| compound | case | theory | result |
|---|---|---|---|
| one antimony atom incorporated substitutionally on the silicon sublattice of tetragonal MoSi$_{2}$ at 4.5 Å below the Mo/Si-terminated (110) surface | - | rev-vdW-DF2 | Sb height above the topmost atoms of the clean surface -4.50 Å; off-centre displacement of the antimony atom 0.06 Å; d$_{min}$(Sb–Mo) 2.65 Å; d$_{min}$(Sb–Si) 2.70 Å; net charge on antimony (Bader partitioning) 0.03 e; greatest distance moved by a host atom 0.17 Å |
| Sb substituting for one Sc atom at a depth of 2.6 Å in Sc-terminated ScSi(010) | c < a < b setting | rev-vdW-DF2 | Sb height above the topmost atoms of the clean surface -2.97 Å; off-centre displacement of the antimony atom 0.34 Å; d$_{min}$(Sb–Si) 2.64 Å; net charge on antimony (Bader partitioning) -0.24 e; greatest distance moved by a host atom 0.22 Å |